Simulation summary

With r2SCAN, we obtain for V3Cu2 in I4/mmm an imaginary part of the interband dielectric function at 3 eV of 22 and an imaginary part of the interband dielectric function at 5 eV of 10.
With HSE06, we obtain for KPuP2O8 in No. 12 a calculated E_g of 2.1 eV.
Calculations on the Ba-Pd-Pt-Al compound Ba2PdPt3Al4 in No. 115 with r2SCAN yield a density of electronic states at ε_F of 0.53 per eV per atom.
With r2SCAN, we obtain for the In-Ga-Sn compound In4GaSn in No. 12 a CIE 1976 lightness of 93, a colour parameter a* of 0.00, a b* value of 0.00 and a CIELAB chroma C* of 0.00.
With r2SCAN, we obtain for Fe4Pd5Au in P4/mmm an interband ε_2 averaged over 800–2500 nm of 28.
With r2SCAN, we obtain for Pd2AgGa8 in C2/m an unscreened Drude plasma energy of 5.30 eV, a smallest principal value of unscreened ħω_p of 4.56 eV, a lowest volume plasmon energy E_p of 13.60 eV, a −ε′/ε″ (633 nm) of 0.58, a fraction of incident sunlight absorbed by an opaque specimen of 26 % and a daylight transmittance of a 10 nm film of 14 %.
Calculations on the Ti-Ta-Rh compound TiTaRh2 in No. 123 with r2SCAN yield an unscreened Drude plasma energy of 4.49 eV, a smallest principal value of unscreened ħω_p of 3.04 eV, a lowest volume plasmon energy E_p of 9.73 eV, a fraction of incident sunlight absorbed by an opaque specimen of 40 %, a daylight transmittance of a 10 nm film of 18 % and a hyperbolic spectral bandwidth Δ(ħω) of 0.00 eV.
Calculations on the Mn-Cu-Au compound MnCu5Au2 in No. 139 with r2SCAN yield a highest spin moment in any atom-centred sphere of 3.91 μB.